First-principles data

a single Co adatom at a B step (with a triangular microfacet) of Os(0001); r²SCAN+rVV10; first-neighbor distance to Os at the foot of the step: 2.43 angstrom; q_Bader at the step foot: 0.32 e; absolute value of the Hirshfeld magnetic moment at the step's foot: 2.09 Bohr magnetons